PBEsol on r2SCAN+rVV10 geometries predicts that rutile TiO2 with 2 Al_Ti and 1 V_O per 8-f.u. cell ((001) epilayer, -2% biaxial strain, most stable atomic arrangement identified, sp. gr. Cm, ideal rutile crystal axes chosen so that a ≤ b) (remark: this method missed its lab check) has an a-axis high-frequency permittivity ε∞ of 5.73, a bb component of the electronic dielectric tensor of 5.73 and a high-frequency dielectric constant along c of 6.53.
DFT-PBEsol gives perovskite BaSnO3 ((111) film at +2% biaxial strain, space group R-3c, pseudocubic axes a ≤ b ≤ c) (remark: the same calculation in PBEsol on the r2SCAN+rVV10 structure missed its lab check; functionals give different space groups; the gap is narrow, which makes responses unsure) an a-axis high-frequency permittivity ε∞ of 5.28, a bb component of the electronic dielectric tensor of 5.28 and a high-frequency dielectric constant along c of 5.34.
DFT (LDA) gives BaTiO3 perovskite (biaxially strained (110) film, ε = +2%, Cm structure, pseudocubic axes apc ≤ bpc) (remark: the same calculation in PBEsol on the r2SCAN+rVV10 structure missed its lab check) an a-axis high-frequency permittivity ε∞ of 6.05, a bb component of the electronic dielectric tensor of 6.03 and a high-frequency dielectric constant along c of 5.77.
DFT-PBEsol predicts that the 8-formula-unit perovskite CaTiO3 cell containing 1 Y and 1 Ta in place of Ti atoms (most favorable arrangement found, cell and ions relaxed, space group P1, referred to pseudo-cubic axes a ≤ b ≤ c) (remark: the same calculation in PBEsol on the r2SCAN+rVV10 structure missed its lab check) has an a-axis high-frequency permittivity ε∞ of 5.57, a bb component of the electronic dielectric tensor of 5.56 and a high-frequency dielectric constant along c of 5.38.
DFT (LDA) predicts that a (001) superlattice of rutile TiO2 and SnO2 (2 and 1 cation planes in turn, stress-free, space group P21/c, the ideal rutile cell's axes a ≤ b) (remark: the same calculation in PBEsol on the r2SCAN+rVV10 structure missed its lab check; the rutile cell can't hold a distortion that may lower it; its symmetry isn't settled) has an a-axis high-frequency permittivity ε∞ of 6.26, a bb component of the electronic dielectric tensor of 6.26 and a high-frequency dielectric constant along c of 7.04.
PBEsol on r2SCAN+rVV10 geometries predicts that the anatase polymorph of TiO2 with 2 Sc and 1 Mo incorporated substitutionally at Ti sites for every 16 formula units (space group P-4m2, lowest-energy configuration sampled, fully relaxed at zero pressure, a ≤ b in the parent anatase frame) (remark: this method missed its lab check) has an a-axis high-frequency permittivity ε∞ of 6.54, a bb component of the electronic dielectric tensor of 6.54 and a high-frequency dielectric constant along c of 5.98.
DFT (LDA) predicts that perovskite-type CaTiO3 incorporating 1 Al on the Ti sublattice and 1 H in the interstices per 8 formula units (most favorable arrangement found, cell and ions relaxed, space group P1, referred to pseudo-cubic axes a ≤ b ≤ c) (remark: the same calculation in PBEsol on the r2SCAN+rVV10 structure missed its lab check) has an a-axis high-frequency permittivity ε∞ of 5.81, a bb component of the electronic dielectric tensor of 5.86 and a high-frequency dielectric constant along c of 5.78.
PBEsol on r2SCAN+rVV10 geometries predicts that perovskite SrTiO3 with 1 Sr replaced by La and 1 Ti by Ga in a supercell of 8 formula units (single stress-free SQS cell, P1, axes apc ≤ bpc ≤ cpc) (remark: this method missed its lab check; its symmetry isn't settled) has an a-axis high-frequency permittivity ε∞ of 5.97, a bb component of the electronic dielectric tensor of 6.00 and a high-frequency dielectric constant along c of 6.01.
DFT (LDA) gives RP-phase Ca2ZrO4 (stress-free, space group Pbca, the ideal Ruddlesden-Popper cell's axes a ≤ b) (remark: the same calculation in PBEsol on the r2SCAN+rVV10 structure missed its lab check) an a-axis high-frequency permittivity ε∞ of 4.23, a bb component of the electronic dielectric tensor of 4.23 and a high-frequency dielectric constant along c of 4.12.
DFT-PBEsol predicts that a rutile-based superlattice of TiO2 and SiO2 layered parallel to the (100) plane (2 and 2 cation planes in turn, stress-free, space group Pmn21, the ideal rutile cell's axes) (remark: the same calculation in PBEsol on the r2SCAN+rVV10 structure missed its lab check) has an a-axis high-frequency permittivity ε∞ of 5.04, a bb component of the electronic dielectric tensor of 5.11 and a high-frequency dielectric constant along c of 6.56.
PBEsol on r2SCAN+rVV10 geometries predicts that anatase TiO2:Sn (3 Sn_Ti per 8 f.u.) (single SQS, zero stress, space group P2, ideal anatase axes with a ≤ b) (remark: this method missed its lab check) has an a-axis high-frequency permittivity ε∞ of 5.49, a bb component of the electronic dielectric tensor of 5.49 and a high-frequency dielectric constant along c of 5.34.
PBEsol on r2SCAN+rVV10 geometries gives a rutile-based superlattice of TiO2 and ZrO2 layered parallel to the (110) plane (1 and 1 cation planes in turn, stress-free, space group Pc, the ideal rutile cell's axes a ≤ b) (remark: this method missed its lab check) an a-axis high-frequency permittivity ε∞ of 5.60, a bb component of the electronic dielectric tensor of 5.60 and a high-frequency dielectric constant along c of 6.41.
DFT-PBEsol gives rutile TiO2 with 1 N for O and 1 interstitial H in 8 formula units (lowest arrangement found, stress-free, space group Cm, the ideal rutile cell's axes a ≤ b) (remark: the same calculation in PBEsol on the r2SCAN+rVV10 structure missed its lab check; its symmetry isn't settled) an a-axis high-frequency permittivity ε∞ of 7.31, a bb component of the electronic dielectric tensor of 7.41 and a high-frequency dielectric constant along c of 8.74.
PBEsol on r2SCAN+rVV10 geometries predicts that perovskite CaTiO3 with 7 Zr for Ti in 8 formula units (one quasi-random cell, stress-free, space group P-1, pseudocubic axes a ≤ b ≤ c) (remark: this method missed its lab check) has an a-axis high-frequency permittivity ε∞ of 4.80, a bb component of the electronic dielectric tensor of 4.87 and a high-frequency dielectric constant along c of 4.89.
DFT-PBEsol gives rutile TiO2 with 2 Ga_Ti and 1 V_O per 8-f.u. cell (minimum-energy configuration among those examined, no residual stress, sp. gr. P1, rutile parent-cell axes (a ≤ b)) (remark: the same calculation in PBEsol on the r2SCAN+rVV10 structure missed its lab check) an a-axis high-frequency permittivity ε∞ of 5.97, a bb component of the electronic dielectric tensor of 6.06 and a high-frequency dielectric constant along c of 6.95.
DFT-PBEsol predicts that rutile TiO2 codoped with 1 Ta_Ti and 1 N_O per 8 f.u. (space group Cm, lowest-energy configuration sampled, fully relaxed at zero pressure, a ≤ b in the parent rutile frame) (remark: the same calculation in PBEsol on the r2SCAN+rVV10 structure missed its lab check) has an a-axis high-frequency permittivity ε∞ of 7.29, a bb component of the electronic dielectric tensor of 7.29 and a high-frequency dielectric constant along c of 8.52.